Formula  System  Theory  Remark  Reaction energy for oxygen transfer from the film into the electrode [eV]
IrAl(110)/FE-HfO2(001) (Pca2_1)/IrAl(110) junction at zero bias (short circuit)  8 cation planes thick, CsCl-type IrAl strained to fit the film, abrupt single-domain model, polarization counted from cubic fluorite, polarized from bottom to top, with one O moved from the film's outermost layer into the electrode at the top interface, one per 79 Å², neutral cell  PBEsol on r2SCAN+rVV10 geometries  the same calculation in r2SCAN+rVV10 missed its lab check  3.65
polar Pca2_1 Hf0.5Zr0.5O2(001) slab between the (0001) faces of two ruthenium electrodes shorted together  8 cation planes thick, ordered alloy, hcp Ru strained to fit the film, abrupt single-domain model, polarization counted from cubic fluorite, polarized from bottom to top, with one O moved from the film's outermost layer into the electrode at the top interface, one per 79 Å², neutral cell  LDA on r2SCAN+rVV10 geometries  the same calculation in r2SCAN+rVV10 missed its lab check; the electrode is strained by up to 5.9%  3.27
polar Pca2_1 ZrO2(001) slab between the (110) faces of two iridium electrodes shorted together  8 cation planes thick, fcc Ir strained to fit the film, abrupt single-domain model, polarization counted from cubic fluorite, polarized from bottom to top, with one O moved from the film's outermost layer into the electrode at the top interface, one per 80 Å², neutral cell  r2SCAN+rVV10  this method missed its lab check; an electrode reconstructed; the defect may be spread over several sites; includes a change in the film far from the defect; includes a slide or shear of the stack  4.32
a shorted capacitor of polar (Pca21) Hf0.5Zr0.5O2 (001) between Rh(110) electrodes  8 cation planes thick, ordered alloy, fcc Rh strained to fit the film, abrupt single-domain model, polarization counted from cubic fluorite, polarized from bottom to top, with one O moved from the film's outermost layer into the electrode at the bottom interface, one per 79 Å², neutral cell  r2SCAN+rVV10  this method missed its lab check; an electrode reconstructed; the defect may be spread over several sites  2.96
a shorted capacitor of polar (Pca21) Hf0.5Zr0.5O2 (001) between Cr(110) electrodes  8 cation planes thick, ordered alloy, bcc Cr strained to fit the film, abrupt single-domain model, polarization counted from cubic fluorite, polarized from bottom to top, with one O moved from the film's outermost layer into the electrode at the top interface, one per 79 Å², neutral cell  LDA on r2SCAN+rVV10 geometries  the same calculation in r2SCAN+rVV10 missed its lab check; the electrode is strained by up to 5.4%  2.48
polar Pca2_1 Hf0.5Zr0.5O2(001) slab between the (111) faces of two copper electrodes shorted together  8 cation planes thick, ordered alloy, fcc Cu strained to fit the film, abrupt single-domain model, polarization counted from cubic fluorite, polarized from bottom to top, with one O moved from the film's outermost layer into the electrode at the bottom interface, one per 79 Å², neutral cell  PBEsol with a finer k-mesh on r2SCAN+rVV10 geometries  the same calculation in r2SCAN+rVV10 missed its lab check; the moved atom left the layer that it was put in; includes the electrode's rearranging  0.28
short-circuited NbN(111)/Hf0.5Zr0.5O2(001)/NbN(111) capacitor with a polar Pca2_1 film and Nb-terminated electrodes  8 cation planes thick, ordered alloy, rock-salt NbN strained to fit the film, abrupt single-domain model, polarization counted from cubic fluorite, polarized from bottom to top, with one O moved from the film's outermost layer into the electrode at the bottom interface, one per 79 Å², neutral cell  RPBE on r2SCAN+rVV10 geometries  the same calculation in r2SCAN+rVV10 missed its lab check; an electrode reconstructed; the defect may be spread over several sites  0.58